Pt10GaAlP2 in #47 / SevenNet-0 (machine-learned potential) / volume 15 Å³/atom
HfRuN2 in #187, on the lattice of HfZrN2 / MS2 / density of states within about 0.2 eV of the Fermi level 0.761 states/eV per atom
CuAu-I-type Ga2AsSb, -1.2% biaxial strain in the (001) plane / DFT-r2SCAN / lattice constant a 4.125 Å / lattice constant c 5.962 Å / density 5.502 g/cm³ / mean distance to the nearest neighbour 2.516 Å / shortest distance from Ga to its first shell of neighbours 2.486 Å / longest distance from Ga to its first shell of neighbours 2.606 Å
CsAu in #221, -2.25% uniaxial strain along [111] / DFT-PBE / mean electron mass 0.26 m_e